DFT results

CsKLi2Cd2O4 (#8) was studied in r²SCAN, where its energy of formation equals -1.47 eV per atom.
Mg2Y3Au3In (#38) was studied in r²SCAN, where its energy of formation equals -0.81 eV per atom.
Within HSE06, CaMg5La2 (#139) (remark: doubtful: it includes the strain energy of another functional's geometry) is found to have an energy of formation of -0.09 eV per atom.
Ag2ZnGeSe3Te (#38) was studied in PET-OMAD-S (machine-learned potential), where its energy of formation equals -0.19 eV per atom.
ZnSnSiO5 (C2/c) was studied in PBEsol, where its energy of formation equals -2.08 eV per atom.
Be6CdHgS8 (#216) was studied in HSE06, where its energy of formation equals -0.89 eV per atom.
SrMg6AlIn (P4mm) was studied in r2SCAN+SOC (remark: doubtful: it includes the strain energy of another functional's geometry), where its energy of formation equals -0.14 eV per atom.
NaIrS2 (#164) was studied in PET-OMat-S+D3(BJ) (machine-learned potential), where its energy of formation equals -0.82 eV per atom.
Within SCAN+rVV10, Hf4PtS10 (#12) (remark: doubtful: it includes the strain energy of another functional's geometry) is found to have an energy of formation of -1.55 eV per atom.
AuCu2 (I41/amd) was studied in r2SCAN+rVV10+SOC, where its energy of formation equals -0.05 eV per atom.
Ag2Cu4Al (#160) was studied in r²SCAN, where its energy of formation equals 0.08 eV per atom.
Within r²SCAN, Ti3TaIn2C2 (#156) is found to have an energy of formation of -0.77 eV per atom.
Within r2SCAN+rVV10, Mg3Se2S (#6) (remark: doubtful: it includes the strain energy of another functional's geometry) is found to have an energy of formation of -1.53 eV per atom.
Within r²SCAN, Nb3Mo4 (#148) is found to have an energy of formation of -0.13 eV per atom.
Within SevenNet-l3i5 (machine-learned potential), Ta8Ni (#139) is found to have an energy of formation of -0.01 eV per atom.
Li2SiS3 (#9) was studied in SevenNet-0 (machine-learned potential), where its energy of formation equals -1.06 eV per atom.
Ti4Si3Ge (#10) was studied in r²SCAN, where its energy of formation equals -0.51 eV per atom.
Within HSE06, Ba2Mn2Al5In (#139) is found to have an energy of formation of 0.15 eV per atom.
Within HSE06, W3MoC4 (#44) (remark: doubtful: it includes the strain energy of another functional's geometry) is found to have an energy of formation of -0.21 eV per atom.
In3GaAl3N7 (#8) was studied in PET-MAD-S 1.6 (machine-learned potential), where its energy of formation equals -0.78 eV per atom.
A nanosheet of ZrSnS4 (#31) (1 layer) was studied in LDA (remark: doubtful: it includes the strain energy of another functional's geometry), where its energy of formation equals -0.99 eV per atom.
Measurements on Ba2Si3O8 (P21/c) find a formation enthalpy of -965.4 kcal/mol (298 K). Within PBEsol+D3(BJ), dibarium trisilicate (#14) (remark: doubtful: it includes the strain energy of another functional's geometry) is found to have an energy of formation of -3.08 eV per atom.
Ir5Rh3 (P4/mmm) was studied in HSE06 (remark: doubtful: it includes the strain energy of another functional's geometry), where its energy of formation equals -0.01 eV per atom.
Within PBEsol, La3Al2 (#127) is found to have an energy of formation of -0.23 eV per atom.